1. BaMg2Pt3 (space group P6/mmm): r2SCAN meta-GGA imaginary part of the interband dielectric function at 0.5 eV 41, imaginary part of the interband dielectric function at 0.75 eV 24, imaginary part of the interband dielectric function at 1 eV 18, imaginary part of the interband dielectric function at 1.25 eV 29, imaginary part of the interband dielectric function at 1.5 eV 24, imaginary part of the interband dielectric function at 2 eV 12
2. FeNi5 (space group Cmmm): r2SCAN meta-GGA imaginary part of the interband dielectric function at 0.5 eV 42, imaginary part of the interband dielectric function at 0.75 eV 35, imaginary part of the interband dielectric function at 1 eV 36, imaginary part of the interband dielectric function at 1.25 eV 37, imaginary part of the interband dielectric function at 1.5 eV 32, imaginary part of the interband dielectric function at 2 eV 27
3. Rh2InSi (space group Pmmn): r2SCAN meta-GGA imaginary part of the interband dielectric function at 3 eV 9.8, imaginary part of the interband dielectric function at 5 eV 9.2
4. GdMn12 (space group Imm2): r2SCAN meta-GGA imaginary part of the interband dielectric function at 0.5 eV 33, imaginary part of the interband dielectric function at 0.75 eV 42, imaginary part of the interband dielectric function at 1 eV 34, imaginary part of the interband dielectric function at 1.25 eV 32, imaginary part of the interband dielectric function at 1.5 eV 26, imaginary part of the interband dielectric function at 2 eV 17